Computed values

1. SnIn3Au2 in R3m: PET-OMAD-S (machine-learned potential) elastic constant C44 12.51 GPa
2. In2GaAlSb4 in R3m: PBE (remark: doubtful) elastic constant C44 19.02 GPa, Poisson's ratio (Hill average) 0.287, Vickers hardness (empirical estimate) 3.063 GPa, longitudinal speed of sound in a polycrystal 3.660 km/s, transverse speed of sound in a polycrystal 2.000 km/s, elastic Debye temperature 206.4 K
3. Ti2SiGe in P-6m2: PET-OMat-S (machine-learned potential) elastic constant C44 100.3 GPa, Poisson's ratio (Hill average) 0.334
4. KNaCl2 in P4/mmm: MACE-MPA-0 (machine-learned potential) elastic constant C44 7.51 GPa, Poisson's ratio (Hill average) 0.264, longitudinal speed of sound in a polycrystal 3.948 km/s, transverse speed of sound in a polycrystal 2.234 km/s, elastic Debye temperature 242.0 K